First-principles data

Crystal & Symmetry & System & Method & Work function [eV] \\
\hline
orthorhombic Nb$_{2}$AsP(010) & Imm2, no. 44 & film thickness 5.1 Å & r2SCAN+D3(BJ)-ATM & 4.45 \\